First-principles data

Crystal & Space group & System & Theory & Γ$_{4ph}$/Γ$_{total}$ of heat-carrying modes (300 K, BTE, HSE06) [%] & Phonon mean-free-path at a normalised accumulated thermal conductivity of 0.5 at 300 K (Peierls–Boltzmann equation, HSE06) [nm] \\
\hline
CuMnTeO6 & Pc & temperature: 300 & DFT-HSE06 & 3.7 & 64.3 \\
MnFeGaO4 & Imma & temperature: 300 & DFT-HSE06 & 4.2 & 111.9 \\
Ag1 Hg2 In1 Te4 & I-42m & temperature: 300 & DFT-HSE06 & 33.9 & 85.8 \\
MgNi2F6 & P42/mnm & temperature: 300, grain: 20 & DFT-HSE06 & 6.3 & 27.6 \\
Sn2Te3 & Pnma & temperature: 300 & HSE06+D3 & 16.6 & 10.6 \\
Cu1 Ho5 S4 & I4/m & temperature: 300 & DFT-HSE06 & 20.0 & 139.7 \\
Mg1 O3 V1 & Cmcm & temperature: 300 & DFT-HSE06 & 19.8 & 80.3 \\
Ca4 Mn1 O5 & C2/m & temperature: 300 & DFT-HSE06 & 19.5 & 13.4 \\